First-principles data

MnV2S3 (Immm), neutral v_Mn | r²SCAN | change of the net moment by a vacancy 5 μB
CsAgHfTeSe2 (Cmcm), neutral V_Ag | r²SCAN+rVV10 | change of the net moment by a vacancy 0.00 μB
Ba4CoTa2NbO12 (R-3m), neutral V_O | r²SCAN | change of the net moment by a vacancy 0.01 μB
HoIrPb (P-62m), neutral V_Ho | r²SCAN (remark: 4f moments left out) | change of the net moment by a vacancy 0.00 μB
TiVRe10N6 (P3m1), neutral v_N | r²SCAN | change of the net moment by a vacancy 0.00 μB
SiN (Pbca), neutral Si vacancy | r²SCAN (remark: unsure) | change of the net moment by a vacancy 0.00 μB
Zr2Re7N14 (C222_1), neutral V_N | r²SCAN | change of the net moment by a vacancy 0.83 μB
CsAlGeO4 (P2_1), neutral V_O | r²SCAN | change of the net moment by a vacancy 0.00 μB
zircon thorium germanate, neutral V_O | r²SCAN | change of the net moment by a vacancy 0.00 μB